{"compound": "borosilicate glass with an atomic ratio B:Si = 4:15 (modeled as Si30B8O72)", "system": "reaction B-O + H2O → B-OH + H-O of one molecule with one B-O bond, minimum over the sampled bonds of this type", "method": "r²SCAN on r²SCAN+rVV10 geometries", "remark": "barely checked against measurements; the glass is a bond-switching model; probably about 0.2 eV too low, to judge by coupled cluster on molecules", "transition-state energy (relative to the free gas and the empty glass) [eV]": 0.44}